Calculated properties

Within r²SCAN+rVV10, YB$_{12}$ (100) on KF (100) is found to have a minimum distance across the interface d$_{min}$ of 2.30 angstrom and a potential step due to the interface dipole of 2.54 eV.

TiAl (110) on RuS$_2$ (100) was studied in r²SCAN+rVV10, where its minimum distance across the interface d$_{min}$ equals 2.30 angstrom and its potential step due to the interface dipole equals -0.29 eV.

Ir (110) on Ga$_2$Se$_3$ (010) was studied in r²SCAN+rVV10, where its minimum distance across the interface d$_{min}$ equals 2.39 angstrom and its potential step due to the interface dipole equals 0.23 eV.

RuAl (100) on Y$_6$WO$_{12}$ (11-20) was studied in r²SCAN+rVV10, where its minimum distance across the interface d$_{min}$ equals 2.00 angstrom and its potential step due to the interface dipole equals 2.93 eV.

Pnma NiSi(001) on P63/mmc InSe(0001) was studied in r²SCAN+rVV10, where its minimum distance across the interface d$_{min}$ equals 2.49 angstrom and its potential step due to the interface dipole equals 0.01 eV.

Within r²SCAN+rVV10, Fm-3m PtIn2(110) on P42/mnm TiO2(110) is found to have a minimum distance across the interface d$_{min}$ of 2.33 angstrom and a potential step due to the interface dipole of -0.67 eV.

Within r²SCAN+rVV10, CoSi$_2$ (111) on AlInP$_2$ (112) [zincblende (110)] is found to have a minimum distance across the interface d$_{min}$ of 2.27 angstrom and a potential step due to the interface dipole of 0.85 eV.

Within r²SCAN+rVV10, hexagonal La (0001) on WSe$_2$ (0001) is found to have a minimum distance across the interface d$_{min}$ of 3.03 angstrom and a potential step due to the interface dipole of -0.80 eV.